compound & space group & system & theory & remark & result \\
\hline
ordered Ga$_{0.5}$In$_{0.5}$N & R$\bar{3}$m, No. 166 & -2.4% biaxial strain in the (0001) plane & GFN1-xTB (tight binding) & - & V/N 12.3 Å³ per atom \\
ordered Si$_{0.5}$Ge$_{0.5}$ & P3m1, No. 156 & - & WC & - & V/N 21.4 Å³ per atom \\
ordered In$_{0.25}$Al$_{0.75}$Sb & Amm2, No. 38 & - & PBE & - & V/N 31.7 Å³ per atom \\
ordered GaSe$_{0.125}$S$_{0.875}$ & P3m1, No. 156 & at 0.5 GPa & PBE+D3(BJ) & - & V/N 21.8 Å³ per atom \\
MoNbCN & P3m1, No. 156 & - & PBEsol & - & V/N 10.5 Å³ per atom \\
VNbO$_4$ & Cmmm, No. 65 & - & MACE-MPA-0 (machine-learned potential) & not the ground state & V/N 11.6 Å³ per atom \\
indium monotelluride (InTe) & P6$_3$/mmc, No. 194 & +1.5% uniaxial strain along [11-20], other dimensions held & PBE+D3(BJ) & - & strain energy per atom 1.227 meV/atom; uniaxial stress (tension positive) 0.731 GPa \\
Ge5SiN8 & R-3m & -0.8% biaxial strain in the (0001) plane & PBEsol & - & a-axis length 5.720 angstrom; c-axis lattice parameter 14.14 angstrom; calculated density 6.259 g/cm^3; mean nearest-neighbor separation 1.899 angstrom; minimum first-shell coordination distance d$_{min}$ of Ge 1.872 angstrom; distance from germanium to the furthest atom in its first coordination sphere 1.985 angstrom \\
LaRh2As2 & P4/nmm & -1.5% biaxial strain in the (001) plane & vdW-DF & - & V/N 20.0 Å³ per atom \\
GaIn$_2$Sb$_3$ & C222, No. 21 & - & MACE-MPA-0 (machine-learned potential) & - & V/N 33.9 Å³ per atom \\
Mo$_2$WHfN$_4$ & P3m1, No. 156 & at 10 GPa & PBEsol & - & average DOS within approximately ±0.2 eV of the Fermi level 0.343 states/eV per atom \\
ZrTiV2Co4Si4 & Pm & -1% biaxial strain in the (001) plane & PBE & - & distance from silicon to the furthest atom in its first coordination sphere 2.686 angstrom; strain along the (001) plane normal 0.811 % \\
Zn$_2$CdSe$_3$ & P6$_3$mc, No. 186 & - & Stillinger-Weber (force field) & - & relative energy vs. the P3m1 ordering with 33% heteroatomic pairs 0.000 meV/atom \\
Ta2NbP3 & P-3m1 & - & PET-OMat-S (machine-learned potential) & without LO-TO splitting & top zone-centre optical mode 359 cm^-1 \\
GaSnSbTe$_4$ & - & free-standing 2D crystal & BLYP & doubtful & CBM depth below vacuum 4.60 eV \\
LiTaS$_2$ & P6$_3$/mmc, No. 194 & - & PBE & doubtful: the gap is so narrow that the bands may be crossed or inverted & calculated smallest direct gap 0.705 eV \\
AgAuPt$_2$ & P2/m, No. 10 & - & PET-OMat-S (machine-learned potential) & - & V/N 16.5 Å³ per atom \\
WTa$_3$C$_4$ & C2/c, No. 15 & - & r2SCAN & - & average DOS within approximately ±0.4 eV of the Fermi level 0.300 states/eV per atom \\
NiPdSi$_2$ & P2$_1$/m, No. 11 & - & PBE & - & V/N 13.7 Å³ per atom \\
TaW4Mo3 & Cmmm & +1% uniaxial strain along [010] & EAM (force field) & - & V/N 16.1 Å³ per atom \\
Co$_3$Ge$_2$Se$_2$ & R$\bar{3}$m, No. 166 & - & PBEsol & - & V/N 14.3 Å³ per atom \\
ordered Sn$_{0.75}$Si$_{0.25}$C & P$\bar{4}$3m, No. 215 & +1.6% biaxial strain in the (001) plane, other dimensions held & LDA & - & total (electronic + ionic) dielectric constant 13.3 \\
Ta3WO8 & Immm & at 20 GPa & PBEsol & - & average DOS within approximately ±0.4 eV of the Fermi level 0.397 states/eV per atom \\
PtCrS$_4$ & P2/m, No. 10 & - & r2SCAN & doubtful: it includes the strain energy of another functional's geometry & formation energy from the elements -0.58 eV/atom \\